We ran HSE06 hybrid DFT on the C–vacancy complex (C_{O}–v_{O}) in monoclinic HfO2 (charge -1, spin 1/2, on the O site with 4 Hf at a mean 2.20 Å and the O site with 3 Hf at a mean 2.08 Å, about C1 symmetry, nucleus: Hf with 6 O at 2.03 to 2.24 Å, with the most spin) (remark: hardly checked against measurements for such a metal; the orbital term is left out, and may be large; the isotropic part lacks core polarization) and found that its ¹⁷⁷Hf isotropic hyperfine parameter a_iso is 222 MHz and its b(¹⁷⁷Hf) in A∥ = a + 2b is 14.5 MHz.